Simulation summary

monoclinic La3Pt5 in C2/m
functional: r2SCAN
N(E_F) with SOC: 0.41 per eV per atom
cohesion energy calculated with SO coupling: 5.72 eV atom⁻¹

ZrCo2Pt in P4/mmm
functional: r2SCAN
N(E_F) with SOC: 0.50 per eV per atom
cohesion energy calculated with SO coupling: 5.45 eV atom⁻¹

ScRuIrSi in F-43m
functional: r2SCAN
N(E_F) with SOC: 0.03 per eV per atom
cohesion energy calculated with SO coupling: 6.16 eV atom⁻¹

tetragonal CaAu12 in I4/mmm
functional: r2SCAN
N(E_F) with SOC: 0.25 per eV per atom

Y3RhPt2In2Ge in Amm2
functional: r2SCAN
N(E_F) with SOC: 0.54 per eV per atom

cubic Ba2ScHfSe6 in Fm-3m
functional: r2SCAN+rVV10
N(E_F) with SOC: 0.38 per eV per atom

orthorhombic NpPt in Cmcm
functional: r2SCAN
N(E_F) with SOC: 0.87 per eV per atom

K4Y3PaTe8 in R-3m
functional: r2SCAN+rVV10
N(E_F) with SOC: 0.40 per eV per atom

tetragonal Ba2Ir3AgSn4 in P-4m2
functional: r2SCAN
N(E_F) with SOC: 0.70 per eV per atom

monoclinic Hf2CuGe2 in C2/m
functional: r2SCAN
N(E_F) with SOC: 0.38 per eV per atom

cubic NpSn3 in Pm-3m
functional: r2SCAN
N(E_F) with SOC: 0.63 per eV per atom

tetragonal Ta6ReTc in I4/mmm
functional: r2SCAN
N(E_F) with SOC: 0.58 per eV per atom

tetragonal Zr10NiSnSb4 in I422
functional: r2SCAN
N(E_F) with SOC: 0.71 per eV per atom

orthorhombic Rh2Pt3Cu3 in Immm
functional: r2SCAN
N(E_F) with SOC: 0.71 per eV per atom
cohesion energy calculated with SO coupling: 4.77 eV atom⁻¹

rhombohedral YScPTe in R3m
functional: r2SCAN
N(E_F) with SOC: 0.52 per eV per atom

orthorhombic Na3Ba2YbBiSb2 in Amm2
functional: r2SCAN+rVV10
N(E_F) with SOC: 0.38 per eV per atom

Ca2AuSi2 in C2/m
functional: r2SCAN
N(E_F) with SOC: 0.32 per eV per atom

monoclinic TaW3 in P2/m
functional: r2SCAN
N(E_F) with SOC: 0.34 per eV per atom
cohesion energy calculated with SO coupling: 7.66 eV atom⁻¹

Y2IrGeSi in C2/m
functional: r2SCAN
N(E_F) with SOC: 0.41 per eV per atom

trigonal Mn2NiSb6 in P-31m
functional: r2SCAN
N(E_F) with SOC: 0.42 per eV per atom

tetragonal ScTiCu4Sn2 in P4/mmm
functional: r2SCAN
N(E_F) with SOC: 0.37 per eV per atom

cubic Mn3AuN in Pm-3m
functional: r2SCAN
N(E_F) with SOC: 0.27 per eV per atom

orthorhombic Y4SbS2 in Cmcm
functional: r2SCAN
N(E_F) with SOC: 0.32 per eV per atom

orthorhombic La6Mg5Sn in Cmmm
functional: r2SCAN
N(E_F) with SOC: 1.02 per eV per atom

monoclinic Ba6SbSe2I3 in C2/m
functional: r2SCAN+rVV10
N(E_F) with SOC: 0.37 per eV per atom

orthorhombic Sc6Co2Au in Immm
functional: r2SCAN
N(E_F) with SOC: 0.83 per eV per atom

La2Pt8B in Amm2
functional: r2SCAN
N(E_F) with SOC: 0.34 per eV per atom
cohesion energy calculated with SO coupling: 5.88 eV atom⁻¹

ScPd8Sn2 in Immm
functional: r2SCAN
N(E_F) with SOC: 0.33 per eV per atom

YSn2 in Cmcm
functional: r2SCAN
N(E_F) with SOC: 0.40 per eV per atom

La2Ir in Pnma
functional: r2SCAN
N(E_F) with SOC: 0.77 per eV per atom
cohesion energy calculated with SO coupling: 5.36 eV atom⁻¹

monoclinic LaThNi2 in P21/m
functional: r2SCAN
N(E_F) with SOC: 0.76 per eV per atom

tetragonal Y2Ni2Ir2P3 in I-4m2
functional: r2SCAN
N(E_F) with SOC: 0.40 per eV per atom
cohesion energy calculated with SO coupling: 5.59 eV atom⁻¹